First-principles data

Task: estimate the DD-r2SCAN result for a S substitutional on O in baddeleyite-type hafnium oxide (on the O site with 3 Hf neighbours at a mean 2.08 Å, net spin 0 μB at charge 0 and 1 μB at charge -1) (remark: from an extrapolated curve; such values missed their lab check).
Answer: relaxation energy (charge -1, from the geometry of charge 0) 0.77 eV and Huang Rhys factor (charge -1, from the geometry of charge 0) 21